Compound & Method & Remark & Log10 of the forward rate constant in s⁻¹ (200 °C) & Log10 of the forward rate constant in s⁻¹ (300 °C) & Log10 of the forward rate constant in s⁻¹ (400 °C) & Log10 of the backward rate constant in s⁻¹ (300 °C, per site at unit coverages) \\
\hline
dissociation of adsorbed CHC(O)CHCC into adsorbed CHCCHCC and O on the Al/Ru-terminated RuAl(110) surface & harmonic transition-state theory on optB88-vdW//rev-vdW-DF2 & the same calculation in rev-vdW-DF2 missed its lab check on barriers & 6.8 & 7.9 & 8.8 & -1.1 \\